Calculated properties

Compound, Symmetry, System, Theory, Surface energy σ [J m-2]
PtPd2Te6(11-20) surface, "R-3, No. 148", d_slab = 10.5 Å, PET-MAD-S 1.6 (machine-learned potential), 0.38
SrAl2TiO6(100) surface, "C2/c, No. 15", d_slab = 7.8 Å, PBEsol, 0.54